Crystal & Space group & Case & Theory & Remark & Result & experimental value \\
\hline
thortveitite (Sc2Si2O7) & C2/m & (110) surface, 10.1 Å film & GGA-PBEsol & - & ionization potential 7.2 eV & - \\
MgSiN$_{2}$ & P3m1 & substitutional sulfur on the nitrogen site (3-fold site), 1-in-18 replacement & r2SCAN+D3(BJ) & doubtful: the moment doesn't fit the electron count, so bands are partly filled on this k-mesh & net spin moment of the cell 0.556 μB; largest spin moment on one atom 0.020 μB & - \\
WMoSi$_{4}$ & C2/m & - & RPBE & - & density of states within about 0.2 eV of the Fermi level 0.089 states/eV per atom & - \\
BN & Fmm2 & sheet, 5-layer-thick film & LDA & - & electron affinity 2.5 eV & BN (cubic, F-43m): electron affinity = -0.3 eV \\
Pd$_{2}$SiGe (010) surface & Pmc2$_{1}$ & t$_{film}$ = 12.3 Å & GGA-PBE & - & calculated band gap 0.0 eV & - \\
Ga7AlSbP2As5 & Pm & - & r²SCAN & - & hole mass (harmonic mean over directions) 0.177 m_e & - \\
GaAlN$_{2}$ & P3m1 & - & PET-OMat-S (machine-learned potential) & - & energy of formation -1.0 eV per atom & - \\
CsCl-type HfRu (110) surface & - & t$_{film}$ = 11.4 Å & revPBE & - & density of states within about 0.2 eV of the Fermi level 0.583 states/eV per atom & - \\
NaLiTaNbO$_{6}$ & R3 & - & GGA-PBE & - & bulk modulus 102 GPa & - \\
half-Heusler ScPdSb & F-43m & neutral Pd-on-Sc antisite, 24-atom cell & r²SCAN & - & mean outward shift of the defect site's first shell of neighbours 0.086 Å; largest shift of a host atom 0.086 Å & - \\
A15 Ti3Hg & Pm-3n & neutral Hg vacancy, 32-atom cell, Ti-rich & r²SCAN & doubtful: it includes the strain energy of another functional's geometry & defect formation energy 3.3 eV & - \\
scrutinyite-type SnO$_{2}$ & - & substitutional gallium on the tin site, 1-in-8 replacement & r²SCAN & - & substitution energy 1.9 eV & - \\
Ga$_{5}$PAs$_{4}$ & Cm & substitutional selenium on the arsenic site (site 1 of 2), 1-in-12 replacement & WC & doubtful: it includes the strain energy of another functional's geometry & substitution energy 0.3 eV & - \\
CsRbCl$_{2}$ & P4/mmm & - & PET-OMat-S (machine-learned potential) & - & energy of formation -2.1 eV per atom & - \\
Mg3ZnO4 & P3m1 & (11-20) surface, 8.0 Å film & rigid-ion Morse (force field) & - & surface energy 1.3 J/m² & - \\
YTaO$_{4}$ (100) surface & P2$_{1}$ & t$_{film}$ = 10.2 Å & r²SCAN & - & surface energy 1.3 J/m² & - \\
Cd2Mn3O8 & P63mc & - & MACE-MPA-0 (machine-learned potential) & - & bulk modulus 126 GPa & - \\
CsKRb$_{2}$Zr$_{2}$F$_{12}$ & P3m1 & - & PET-MAD-S 1.6 (machine-learned potential) & - & bulk modulus 28 GPa & - \\
tetragonal CeCu2Ge2 & I4/mmm, #139 & - & GGA-PBE & doubtful & density of states within about 0.2 eV of the Fermi level 1.258 states/eV per atom; spin polarisation near the Fermi level 72.51 % & - \\
CeZrO$_{2}$S$_{2}$ & R3m & sheet, 1 ML & GGA-PBE & doubtful & electron affinity 6.1 eV & - \\
Pt2Cu2TeS3 & I4/mmm & - & GGA-PBE & - & calculated band gap 0.0 eV & - \\
Bi2Sb2SeTe5 & - & Sn substituting for Sb in a sheet, 1 in 4 & r2SCAN+rVV10 & doubtful & work function 5.1 eV & - \\
TiS (10$\bar{1}$0) surface & P6$_{3}$/mmc & t$_{film}$ = 8.5 Å & PET-OMAD-S (machine-learned potential) & - & surface energy 1.1 J/m² & - \\
Ga$_{6}$NP$_{2}$As$_{3}$ & Cm & neutral gallium-site vacancy (site 2 of 6), 36-atom supercell, referenced to the pure elements & r²SCAN & - & defect formation energy 4.2 eV & - \\
InAlN$_{2}$ & P3m1 & - & optB88-vdW & - & volume 13 Å³ per atom & - \\
In$_{3}$NAs$_{2}$ (100) surface & Imm2 & t$_{film}$ = 8.0 Å & GGA-PBEsol & - & mean distance to the nearest neighbour 2.289 Å; distance between the film's outermost nuclei 6.963 Å; shortest distance between two atoms 2.075 Å & - \\
Au2O3 & Fdd2 & (010) surface, 6.4 Å film & SevenNet-0+D3(BJ) (machine-learned potential) & - & surface energy 1.0 J/m² & - \\
InGaAl2N4 & Pm & - & LDA & - & energy of mixing from GaAlN2 and InAlN2 in the Pmn21 structure 15.77 meV/atom & - \\
zinc-blende AlP & F-43m & Hg substituting for Al, 1 in 27 & SevenNet-0 (machine-learned potential) & - & substitution energy 1.8 eV & - \\
NaLiPd$_{6}$ & C2/m & biaxially strained by +2% in the (001) plane (tetragonal {101}) & WC & - & density of states within about 0.4 eV of the Fermi level 0.990 states/eV per atom & - \\
Cd$_{3}$ZnSe$_{4}$ & P$\bar{4}$3m & substitutional gold on the zinc site, 1-in-4 replacement & revPBE & doubtful: it includes the strain energy of another functional's geometry & substitution energy 2.1 eV & - \\
Cd$_{8}$Se$_{3}$STe$_{4}$ & P3m1 & - & Stillinger-Weber (force field) & - & volume 30 Å³ per atom & - \\